First-principles data

With rev-vdW-DF2, we obtain for Ir(PF3)3 adsorbed on the Ir(111) surface (remark: some starts fell apart, so it may be short-lived) a nearest-neighbour distance from adsorbate Ir to surface Ir of 2.69 Å, a d(Ir–P) in the adsorbate of 2.22 Å and a d(F–P) in the adsorbate of 1.57 Å.
With transition-state theory on HSE06-D3(BJ)//r2SCAN+rVV10, we obtain for the reaction O-H* + MoO2Cl2 → O-MoO2Cl* + HCl at a full inhibitor layer of HCOOH (bound by HCOOH + OH* → CHO2* + H2O; 4.5 per nm²) on amorphous Al2O3 surface with an OH density of 7.2 nm⁻² (1.11 nm² cell, gas at 10 Pa) (remark: not checked against measurements; an unconfirmed saddle; one patch of a glass that a learned potential made; the slab has a lower form; with estimated vibrations) a lg(r_net / s⁻¹) per site, competing pathways excluded, T = 250 °C of -6.5, a lg(r_net / s⁻¹) per site, competing pathways excluded, T = 400 °C of -5.2 and a lg(r_net / s⁻¹) per site, competing pathways excluded, T = 550 °C of -4.4.